Simulation summary

According to DFT (r2SCAN), the (101) surface of tetragonal scheelite BiVO4 (I41/a) (14.0 Å film) has a surface energy γ of 0.42 J m-2.